crystal  space group  functional  magnetization M [μB per atom]
Be15Ge16P32Sb  P-4  r2SCAN  0.00
P3SbSi2Zn2  C2  r2SCAN  0.00